Compound; Symmetry; System; observed; Functional; Result
cobalt monosilicide (CoSi); #191; -; CoSi (cubic, P213): density 6.65 g/cm³; r2SCAN; "density 5.90 g/cm³; energy above competing phases 172 meV/atom; cohesive energy 5.00 eV/atom; states at Fermi level 0.28 per eV per atom"
CsCo2Sb2; I4/mmm; no spin; -; r2SCAN; "density 6.39 g/cm³; cohesive energy 3.14 eV/atom; states at Fermi level 0.363 per eV per atom"
PdBr2F; #71; -; -; r2SCAN+rVV10; "density 5.00 g/cm³; energy above competing phases 76 meV/atom; cohesive energy 2.73 eV/atom; states at Fermi level 0.07 per eV per atom"
KIrTe2; R-3m; -; -; r2SCAN+rVV10; "density 7.31 g/cm³; energy above competing phases 44 meV/atom; cohesive energy 4.00 eV/atom"
strontium tellurite (SrTeO3); #1; -; SrTeO3 (phase not stated): density 4.82 g/cm³; r2SCAN; "density 5.03 g/cm³; energy above competing phases 46 meV/atom; cohesive energy 4.58 eV/atom"
Zr2S; P-3m1; -; -; r2SCAN+rVV10; "density 5.89 g/cm³; energy above competing phases 18 meV/atom; cohesive energy 6.28 eV/atom; states at Fermi level 0.32 per eV per atom"
yttrium metaborate (YB3O6); #72; -; -; r2SCAN; "density 3.69 g/cm³; energy above competing phases 0 meV/atom; cohesive energy 6.94 eV/atom"
Th4Si3; I-43d; -; -; r2SCAN; "density 9.13 g/cm³; energy above competing phases 42 meV/atom; cohesive energy 6.05 eV/atom; states at Fermi level 0.70 per eV per atom"
RaAcPt2 intermetallic; #166; -; -; r2SCAN; "density 10.89 g/cm³; cohesive energy 5.07 eV/atom; states at Fermi level 0.455 per eV per atom"
ThTaN3 (thorium tantalum nitride); #167; -; -; r2SCAN+rVV10; "density 11.61 g/cm³; cohesive energy 7.57 eV/atom"
rock-salt AgF; Fm-3m; -; density 7.076 g/cm³ (rock salt (B1)), cohesive energy 571 kJ/mol, or 2.96 eV per atom (heats of formation); r2SCAN; "density 7.07 g/cm³; cohesive energy 3.01 eV/atom; states at Fermi level 0.06 per eV per atom"
scandium monogermanide (ScGe); #63; -; -; r2SCAN; "density 5.12 g/cm³; energy above competing phases -41 meV/atom; cohesive energy 4.85 eV/atom; states at Fermi level 0.47 per eV per atom"